Simulation summary

Q: What does r²SCAN give for an O atom (bonded to 1 In and 2 Ga; 3.58 Å from the defect) at an O vacancy holding one H (charge +1; as H on metal; the missing O was bonded to 1 In and 2 Ga; nearest metals Ga at 1.9 Å, Ga at 2.1 Å, In at 2.2 Å, Ga at 3.6 Å and Ga at 3.6 Å) in amorphous oxide of In and Ga in the atomic ratio 1:5 (remark: not checked against measurements; a learned potential made the glass; without the cell's charged background, about 0.2 eV higher per unit of positive charge; with the core hole its sign may differ)?
A: The initial-state O 1s core-level shift (CLS) from the mean O binding energy in the defect-free film is -0.15 eV and the change in the atom's initial-state O 1s binding energy on introducing the defect is 0.11 eV.

Q: What does r²SCAN give for an O atom (bonded to 1 In, 1 Ga and 1 Zn; 3.36 Å from the defect) at an O vacancy (charge +2; the missing O was bonded to 2 Ga and 1 Zn; nearest metals Ga at 1.6 Å, Ga at 2.0 Å, Zn at 2.4 Å, Ga at 3.3 Å and Zn at 3.3 Å) in amorphous In-Ga-Zn-O (In:Ga:Zn = 1:3:6) (remark: not checked against measurements; a learned potential made the glass; includes a lasting rearrangement of the glass; without the cell's charged background, about 0.2 eV higher per unit of positive charge; with the core hole its sign may differ)?
A: The initial-state O 1s core-level shift (CLS) from the mean O binding energy in the defect-free film is 0.01 eV and the change in the atom's initial-state O 1s binding energy on introducing the defect is 0.20 eV.